Calculated properties

Formula & Space group & System & Functional & Remark & Substitution energy [eV] \\
\hline
sillimanite (Al2SiO5) & Pnma & N substituting for O (next to 1 Si), 1 in 20 & SevenNet-0+D3(BJ) (machine-learned potential) & - & 5.29 \\
KNaMg$_{2}$F$_{6}$ & P4/mmm & Cs$_{\mathrm{K}}$, substituted fraction x = 1/4 & DFT-PBE & doubtful: it includes the strain energy of another functional's geometry & 0.73 \\
CoNiSi$_{4}$ & P4/mmm & Au$_{\mathrm{Ni}}$, substituted fraction x = 1/4 & DFT (r2SCAN) & - & 2.51 \\
SnSiGe$_{2}$ & P-4m2 & In$_{\mathrm{Sn}}$, substituted fraction x = 1/8 & DFT-PBEsol & doubtful & 0.27 \\
In$_{3}$Al$_{2}$P$_{2}$As$_{3}$ & Cm & Cd$_{\mathrm{In}}$ (next to 1 As and 3 P), substituted fraction x = 1/9 & PET-OMat-S+D3(BJ) (machine-learned potential) & - & 0.70 \\
SiGe & P-1 & P$_{\mathrm{Si}}$ (next to 1 Ge and 3 Si), substituted fraction x = 1/16 & SevenNet-l3i5 (machine-learned potential) & - & 0.18 \\
HfTiSe2Te2 & P2/m & I substituting for Se, 1 in 8 & PBE+D3(BJ) & - & 0.18 \\
3C-SiC & F-43m & P$_{\mathrm{Si}}$, substituted fraction x = 1/16 & LAK & doubtful: it includes the strain energy of another functional's geometry & 1.93 \\